With HSE06-D3(BJ)//r²SCAN+rVV10, we obtain for the reaction Hf* + 4 F* + CH3OH(g) → Hf vacancy + HfF3(OCH3)(g) + HF(g) at a top Hf atom (originally bonded to 6 F) on HfF4 in the amorphous phase (simulation cell with a 1.39 nm² cross-section parallel to the surface) (remark: r2SCAN+rVV10 missed its lab check on which materials etch; one site of one small amorphous model) an overall reaction energy, normalized per atom removed of 3.04 eV. Calculations on the reaction Hf* + 4 Cl* + 2 CH4(g) → Hf vacancy + HfCl2(CH3)2(g) + 2 HCl(g) at a top Hf atom (originally bonded to 4 O and 3 Cl) on chlorinated monoclinic HfO2(-111), with 9.2 Cl per nm² (1.31 nm² cell) with ωB97M-V//r²SCAN+rVV10 (remark: r2SCAN+rVV10 missed its lab check on which materials etch; includes the strain of a crowded layer; may include a rearrangement of the surface) yield an overall reaction energy, normalized per atom removed of 5.95 eV. With RPBE//r²SCAN+rVV10, we obtain for the reaction Co* + 2 Cl* + 2 THF(g) → Co vacancy + CoCl2(THF)2(g) at a top Co atom (originally bonded to 5 Cl) on CoCl2(10-14) (simulation cell with a 1.49 nm² cross-section parallel to the surface) (remark: not checked against measurements) an overall reaction energy, normalized per atom removed of 0.02 eV. With HSE06-D3(BJ)//r²SCAN+rVV10, we obtain for the reaction In* + 3 F* + HCOOH(g) → In vacancy + InF2(HCOO)(g) + HF(g) at a top In atom (originally bonded to 3 O and 3 F) on fluorinated bixbyite In2O3(111), with 3.4 F per nm² (1.78 nm² cell) (remark: r2SCAN+rVV10 missed its lab check on which materials etch) an overall reaction energy, normalized per atom removed of 5.57 eV. With rev-vdW-DF2//r²SCAN+rVV10, we obtain for the etch reaction 1/2 Ga2O3(s) + 3 Htfac(g) → Ga(tfac)3(g) + 1.5 H2O(g) (tfac = trifluoroacetylacetonate) of bulk solid Ga2O3 (space group C2/m) (remark: only r2SCAN+rVV10 has a lab check's verdict) an overall reaction energy, normalized per atom removed of -0.10 eV. Calculations on the reaction Al* + 3 F* + Al(CH3)3(g) → Al vacancy + AlF2(CH3)(g) + AlF(CH3)2(g) at a top Al atom (originally bonded to 3 O and 3 F) on fluorine-passivated α-Al2O3(0001) with 15.3 fluorine atoms per nm² (simulation cell with a 1.37 nm² cross-section parallel to the surface) with r²SCAN+rVV10 (remark: this method missed its lab check on which materials etch) yield an overall reaction energy, normalized per atom removed of 4.45 eV. With ωB97M-V//r²SCAN+rVV10, we obtain for the reaction Zr* + 4 F* + H2(g) → Zr vacancy + ZrHF3(g) + HF(g) at a top Zr atom (originally bonded to 6 F) on β-ZrF4(100) surface (simulation cell with a 1.54 nm² cross-section parallel to the surface) (remark: r2SCAN+rVV10 missed its lab check on which materials etch) an overall reaction energy, normalized per atom removed of 5.60 eV. With HSE06-D3(BJ)//r²SCAN+rVV10, we obtain for the reaction Al* + 3 F* + H(Me2amd)(g) → Al vacancy + AlF2(Me2amd)(g) + HF(g) (Me2amd = N,N'-dimethylacetamidinate) at a top Al atom (originally bonded to 5 F) on (11-20) facet of α-AlF3 (simulation cell with a 1.39 nm² cross-section parallel to the surface) (remark: r2SCAN+rVV10 missed its lab check on which materials etch) an overall reaction energy, normalized per atom removed of 3.43 eV. Calculations on the reaction Mg* + 2 F* + Si(CH3)3(OCH3)(g) → Mg vacancy + MgF(OCH3)(g) + SiF(CH3)3(g) at a top Mg atom (originally bonded to 5 F) on MgF2(110) (simulation cell with a 1.58 nm² cross-section parallel to the surface) with rev-vdW-DF2//r²SCAN+rVV10 (remark: r2SCAN+rVV10 missed its lab check on which materials etch) yield an overall reaction energy, normalized per atom removed of 5.58 eV. With ωB97M-V//r²SCAN+rVV10, we obtain for the etch reaction ScF3(s) + 2 HCl(g) → ScFCl2(g) + 2 HF(g) of bulk solid ScF3 (space group Pm-3m) (remark: only r2SCAN+rVV10 has a lab check's verdict) an overall reaction energy, normalized per atom removed of 4.03 eV. Calculations on the reaction Zn* + 2 F* + HCl(g) → Zn vacancy + ZnFCl(g) + HF(g) at a top Zn atom (originally bonded to 4 F and 1 O) on fluorinated wurtzite ZnO(10-10) with 11.9 F/nm² (simulation cell with a 1.34 nm² cross-section parallel to the surface) with r²SCAN+rVV10 (remark: this method missed its lab check on which materials etch; the surface is metastable, as it has a lower form) yield an overall reaction energy, normalized per atom removed of 2.10 eV. Calculations on the reaction Hf* + 4 F* + 2 SiBr4(g) → Hf vacancy + HfF2Br2(g) + 2 SiFBr3(g) at a top Hf atom (originally bonded to 6 F) on HfF4(100) (simulation cell with a 1.52 nm² cross-section parallel to the surface) with ωB97M-V//r²SCAN+rVV10 (remark: r2SCAN+rVV10 missed its lab check on which materials etch) yield an overall reaction energy, normalized per atom removed of 2.98 eV.